Formula & Space group & Case & Method & Computed smallest direct gap [eV] \\
\hline
monoclinic Ga1 Nb1 O4 & No. 12 & (010) plane strained biaxially by +4.5%, remaining dimensions unchanged & DD-r²SCANH+SOC & 6.428 \\
monoclinic I3 P1 Zn3 & No. 6 & [100] axis strained uniaxially by -3.6% & DFT-PBEsol & 1.931 \\
hexagonal Rb1 Sc1 Te2 & No. 194 & ε$_{biax}$ = +1.6% in the (0001) plane & DFT-HSE06 & 2.381 \\
B2CTe & I-42d & at 5 GPa & DFT-HSE06 & 0.957 \\